First-principles data

Al/BP(001) metal-semiconductor junction
functional: r2SCAN with HSE06 band edges
remark: this method failed a lab check: a barrier's change between two contacts on one III–V crystal; this method failed a lab check: a barrier's change between two nitrides or other such compounds on Si or Ge
Schottky barrier Φ_n: 0.854 eV
Schottky barrier Φ_p: 1.09 eV

I4/m Ti₅Se₄(110)/Fm3̄m NaCl(100)
functional: r2SCAN+rVV10 with HSE06 band edges
remark: this method failed a lab check: a barrier's change between two metals on one substrate
Schottky barrier Φ_n: 1.89 eV
Schottky barrier Φ_p: 4.80 eV

NiAs/GaP(001) metal-semiconductor junction
functional: r2SCAN with HSE06 band edges
remark: this method failed a lab check: a barrier's change between two contacts on one III–V crystal; this method failed a lab check: a barrier's change between two nitrides or other such compounds on Si or Ge
Schottky barrier Φ_n: 1.35 eV
Schottky barrier Φ_p: 0.880 eV

corundum-structured Al₂O₃(0001)/Cr(110) interface
functional: r2SCAN+rVV10 with HSE06 band edges
Schottky barrier Φ_n: 4.44 eV

P6222 TaGe2(10-10) on F-43m GaP(110)
functional: r2SCAN+rVV10 with HSE06 band edges
remark: this method failed a lab check: a barrier's change between two metals on one substrate
Schottky barrier Φ_n: 1.43 eV
Schottky barrier Φ_p: 0.783 eV

Im3̄m Mo(100)/Fm3̄m NaCl(100)
functional: r2SCAN+rVV10 with HSE06 band edges
remark: this method failed a lab check: a barrier's change between two metals on one substrate
Schottky barrier Φ_n: 1.06 eV
Schottky barrier Φ_p: 5.63 eV

Er3Si5 on InAs(001)
functional: r2SCAN with HSE06 band edges
remark: this method failed a lab check: a barrier's change between two contacts on one III–V crystal; this method failed a lab check: a barrier's change between two nitrides or other such compounds on Si or Ge; 4f levels left out
Schottky barrier Φ_n: -0.532 eV
Schottky barrier Φ_p: 0.781 eV

NiSi/GaAs(110) metal-semiconductor junction
functional: r2SCAN with HSE06 band edges
remark: this method failed a lab check: a barrier's change between two contacts on one III–V crystal; this method failed a lab check: a barrier's change between two nitrides or other such compounds on Si or Ge
Schottky barrier Φ_n: 0.596 eV
Schottky barrier Φ_p: 0.629 eV